We ran PBE on the (001) surface of Mn2Fe3 (Immm) (6.3 Å film) (remark: doubtful) and found that its E$_{surf}$ is 3.0 J m-2. We ran LDA on the (100) surface of InGaP2 (Pmn21) (8.0 Å film) (remark: doubtful: it includes the strain energy of another functional's geometry) and found that its E$_{surf}$ is 0.7 J m-2. When the (110) face of zirconium monosulfide (ZrS) (P4/nmm) (10.2 Å slab) is calculated with SevenNet-0 (machine-learned potential), the E$_{surf}$ is 0.4 J m-2. When the (010) face of cadmium orthostannate (Cd$_2$SnO$_4$) (Pbam) (14.9 Å slab) is calculated with PET-OMAD-S (machine-learned potential), the E$_{surf}$ is 0.9 J m-2.